Computed values

compound & symmetry & system & method & remark & mean atomic volume [Å^3/atom] \\
\hline
tungsten titanium vanadium oxide W$_2$TiVO$_8$ & No. 47 & - & PBE & doubtful & 10.9 \\
TiHfSrBaO$_6$ & No. 216 & at 5 GPa & CHGNet 0.3.0 (machine-learned potential) & - & 13.2 \\